Calculated properties

## the reaction SiH2Cl2* → SiHCl2* + H* on Si-terminated TaSi2(10-12) precovered with 7.9 CH3O per nm², 1.53 nm² cell
r2SCAN+rVV10//rev-vdW-DF2 results
remark: the same calculation in rev-vdW-DF2 missed its lab check on clean surfaces' barriers; the layer has a lower arrangement that the search missed; the surface itself rearranges; counts from the reactant's rearranged layer; the top may be too high, as its layer is in a higher form than the reactant's; the search may have missed a lower arrangement of the layer; may include a further rebuilding of the surface; the barrier may be too low, as DFT didn't follow the whole path
energy of the transition state relative to the gas-phase reactant: 0.35 eV

## monoclinic ZrO<sub>2</sub> (space group P2<sub>1</sub>/c), Al<sub>Zr</sub>-F<sub>O</sub> complex, charge +1, spin 1/2, on the O site with 3 Zr at a mean 2.09 Å, about C1 symmetry, nucleus: O with 4 Zr at 2.15 to 2.32 Å, 2.55 Å from the atom with the most spin
r2SCAN on HSE06 geometries results
remark: a lower, rearranged state exists; in a test radical the isotropic part was over 25% off the all-electron value
isotropic ¹⁷O hyperfine coupling a: -6.52 MHz
axial ¹⁷O hyperfine coupling b (A∥ = a + 2b): -4.51 MHz

## Co (space group P63/mmc), step along [-12-10] (that of faces tilted towards (0001)) on the (10-11) surface, unreconstructed, terrace ending in a close pair of planes, one layer high, from the vicinal (30-34) surface with terraces 14.5 Å wide, second lowest-energy edge termination in PBEsol, whose least coordinated atom is Co with 7 neighbours
PBEsol results
remark: such dipoles came out smaller than the few measured ones
step dipole moment per period (positive if it lowers the work function): 0.117 D

## B1-phase AlN with Zn occupying 12.5% and W occupying 4.17% of cation sites, unstressed, disorder represented by a single Al<sub>40</sub>Zn<sub>6</sub>W<sub>2</sub>N<sub>48</sub> quasirandom cell
LDA results
remark: the same calculation in HSE06 missed its lab check
computed band gap (counting any defect levels): 0.92 eV